Computed values

Task: estimate the r2SCAN+D3(BJ)-ATM result for N(O) (3-fold site) in Rb₂H₂SeO₂Cl₄ (space group Cmc2₁, No. 36) (substitution level 1/8) (remark: doubtful: the cell's symmetry or starting geometry may have kept it from a lower structure).
Answer: largest local magnetic moment (spin contribution) 0.172 μB

Q: What does LDA give for Sb(Ge) in CaMgGe (space group P4/nmm, No. 129) (substitution level 1/8) (remark: doubtful: it includes the strain energy of another functional's geometry)?
A: The ΔE_sub is -0.15 eV.

Q: What does PBEsol give for Al(Zn) in CaMgYZn (space group F4̄3m, No. 216) (substitution level 1/8)?
A: The ΔE_sub is -0.34 eV.

Task: estimate the HSEsol result for the (11-20) surface of InTeS2 (space group R-3m) (3.8 Å film) (remark: doubtful).
Answer: computed Eg 0.45 eV

Task: estimate the LDA result for Va(Se) (q = 0) (site 4 of 6) in BiSb₅Se₆Te₃ (space group P1, No. 1) (30-atom cell, μi = μi(pure element)) (remark: doubtful: it includes the strain energy of another functional's geometry).
Answer: E_f 1.51 eV

Task: estimate the LDA result for SnZnSSe (space group R3m, No. 160) (remark: without LO-TO splitting).
Answer: maximum zone-center phonon frequency (no LO-TO splitting) 342 1/cm

Q: What does r2SCAN+D3(BJ)-ATM give for La₂ScTiO₆ (010) (space group P2₁/c, No. 14) (11.3-Å-thick slab) (remark: doubtful: it includes the strain energy of another functional's geometry)?
A: The γ_surf is 1.38 J m-2.

Q: What does HSE06 give for YMgZn11 (space group P1) (close pair) (remark: doubtful: it includes the strain energy of another functional's geometry)?
A: The energy change ΔE on forming the pair from isolated defects is 0.120 eV.

Q: What does r²SCAN give for Al(Ga) in LaPd₂Ga (space group R3̄m, No. 166) (substitution level 1/8)?
A: The electronic density of states near the Fermi level (within about 0.4 eV) is 0.531 states/eV per atom.

Q: What does PBEsol+DMFT give for K(Ba) in Ba₂NiO₄ (space group I4/mmm, No. 139) (10% K-doped)?
A: The max. long-lived d moment (PM state) is 0.221 μB and the largest instantaneous d-shell magnetic moment is 1.256 μB.

Q: What does r²SCAN give for Zr₃Cu₄Al₂ (110) (space group C2/m, No. 12) (7.6-Å-thick slab)?
A: The electron work function is 4.28 eV.

Task: estimate the PET-OMAD-S (machine-learned potential) result for PtZn7 (space group Fm-3m).
Answer: heat of formation -0.20 eV atom⁻¹

Q: What does HSE06 give for BaAuZnIn (112̄0) (space group R3m, No. 160) (4.5-Å-thick slab) (remark: doubtful: the gap is so narrow that the bands may be crossed or inverted)?
A: The computed minimum vertical band gap is 0.235 eV.

Q: What does r2SCAN+SOC give for Ge(Zn) (q = 0) (site 3 of 3) in Ir₆Zn₅Ge (space group Cmmm, No. 65) (36-atom cell, μi = μi(pure element)) (remark: doubtful: it includes the strain energy of another functional's geometry)?
A: The E_f is -0.44 eV.

Q: What does PET-OMat-S (machine-learned potential) give for a neutral Se-on-Pb antisite (site 1 of 2) in Pb2SeTe (space group C2/m) (36-atom cell, from the pure elements)?
A: The E_f is 1.93 eV.

Task: estimate the MACE-MPA-0 (machine-learned potential) result for YScGa₂O₆ (space group P3̄, No. 147).
Answer: heat of formation -2.87 eV atom⁻¹

Task: estimate the PBEsol result for a (110)-cut slab of Ta₂S₃ (approx. thickness 11 Å, V instead of the outermost Ta) (remark: doubtful: the gap is so narrow that the bands may be crossed or inverted).
Answer: computed Eg 0.02 eV

Task: estimate the PBEsol result for Cd₄HgS₄Te (010) (space group Cm, No. 8) (8.4-Å-thick slab).
Answer: ionization potential 5.69 eV

Q: What does r2SCAN+rVV10 give for As(S) (4-fold site) in BaCo₂S₃ (space group Cmcm, No. 63) (substitution level 1/12) (remark: doubtful: it includes the strain energy of another functional's geometry)?
A: The ΔE_sub is 0.92 eV.

Task: estimate the HSE06 result for LaCu₂F₆ (010) (space group C2/m, No. 12) (6.1-Å-thick slab).
Answer: computed Eg 0.36 eV

Task: estimate the WC result for SrPtH₄ (001) (space group Immm, No. 71) (7.0-Å-thick slab).
Answer: conduction band minimum below the vacuum level 4.08 eV

Q: What does PBEsol give for P(S) (q = 0) (site 1 of 2) in La₆SiP₂S₃ (space group C2/m, No. 12) (calculated in a cell of 36 atoms) (remark: doubtful: it relaxed to a cell whose proportions differ from the given one's by over 8%)?
A: The electronic density of states near the Fermi level (within about 0.4 eV) is 0.338 states/eV per atom.

Task: estimate the r2SCAN+SOC result for Zr substituting for Ca in CaAgZn4 (space group F-43m) (1 in 4) (remark: doubtful).
Answer: ΔE_sub 0.27 eV

Task: estimate the LDA result for Ca₂TiIr₃ (space group P6₃/mmc, No. 194).
Answer: electronic density of states near the Fermi level (within about 0.4 eV) 0.680 states/eV per atom

Task: estimate the HSE06 result for a neutral Au vacancy in Nb2AuC (space group R-3m) (28-atom cell).
Answer: electronic density of states near the Fermi level (within about 0.4 eV) 0.424 states/eV per atom

Task: estimate the r2SCAN+rVV10 result for orthorhombic Pt₃Si (100) (11.0-Å-thick slab).
Answer: electronic density of states near the Fermi level (within about 0.2 eV) 0.425 states/eV per atom

Q: What does evGW0@r2SCAN give for P(As) (q = 0) (next to 1 Al and 3 Ga) in Ga₂AlP₂As (space group P3m1, No. 156) (calculated in a cell of 36 atoms)?
A: The computed widest band gap in the vicinity of the Fermi level is 1.994 eV and the computed occupied-unoccupied gap is 1.994 eV.

Q: What does HSE06 give for Al(Hg) in BeHgS₂ (space group R3m, No. 160) (substitution level 1/13) (remark: doubtful: it includes the strain energy of another functional's geometry)?
A: The ΔE_sub is -1.15 eV.

Q: What does HISS+SOC give for LaInPo₂ (010) (space group Amm2, No. 38) (8.9-Å-thick slab)?
A: The conduction band minimum below the vacuum level is 3.53 eV.

Q: What does r²SCAN give for Ga₅PAs₂Sb₂ (100) (space group I4̄m2, No. 119) (4.1-Å-thick slab)?
A: The conduction band minimum below the vacuum level is 3.92 eV.

Task: estimate the PBEsol+DMFT result for Fe₈Co₄SiGe₃ (space group P4̄3m, No. 215).
Answer: max. long-lived d moment (PM state) 2.489 μB and largest instantaneous d-shell magnetic moment 2.703 μB

Q: What does HSE06 give for Sᵢ (q = 0) in Pb₆SSeTe₄ (space group P1, No. 1) (calculated in a cell of 36 atoms)?
A: The computed widest band gap in the vicinity of the Fermi level is 0.808 eV and the computed occupied-unoccupied gap is 0.808 eV.